{"formula": "Mg(0001)/BaWO₄(001) interface", "xc": "r2SCAN+rVV10", "shortest film–substrate distance [Å]": 2.14, "potential step due to the interface dipole [eV]": 1.23}
{"formula": "LaSe(100)/Ba₂ZrO₄(001) interface", "xc": "r2SCAN+rVV10", "shortest film–substrate distance [Å]": 2.56, "potential step due to the interface dipole [eV]": 2.13}
{"formula": "F-43m NiMnSb(111) on I-42d SiO2(110)", "xc": "r2SCAN+rVV10", "shortest film–substrate distance [Å]": 1.83}
{"formula": "PtAs₂(100)/InP(100) interface", "xc": "r2SCAN+rVV10", "shortest film–substrate distance [Å]": 2.37}